Simulation summary

LAK on r2SCAN geometries predicts that 4H-SiC (P63mc) with P on 2.08% of the Si sites (1.0×10²¹ cm⁻³) (periodic array of neutral dopants, site beside 4 C (quasi-cubic), at the undoped r2SCAN lattice, site symmetry 3m, no spin-orbit coupling) (remark: the same calculation in HSE06 missed its lab check; another form is close in energy, and other methods may prefer it) has a theoretical electron-induced band gap change in the pristine host (jellium model, equal carrier density) of -0.025 eV, an optical effective mass for the same electron doping modelled by a uniform neutralising background instead of dopants of 0.441 m_0 and an unscreened ħω_p (undoped host, same electron count, jellium background) of 1.77 eV.